1. ZnBeS2 (space group I-42d): AFQMC on cohesion (against r2SCAN) correction by AFQMC to the cohesive energy 0.00 eV per atom